First-principles data

α-cristobalite SiO2(101) with 4.9 single silanols per nm², C atom (bonded to 3 H and C; one of 6 alike) of intact adsorbed Al(iBu)3, coverage 0.61 per nm²
functional: r²SCAN+rVV10
d_min(C–H): 1.09 angstrom
max. C-H bond distance: 1.10 angstrom
C-C bond distance: 1.53 angstrom
height above the topmost non-hydrogen atom of the adsorbate-free surface: 2.9 angstrom